DFT results

compound, space group, theory, remark, formation energy referenced to the I4/mmm phases of Ca4BiTe2Br and Ca4BiS2Br [meV atom⁻¹]
tetragonal BiCa4TeSBr, #119, DFT-HSE06, doubtful: it includes the strain energy of another functional's geometry, 2.086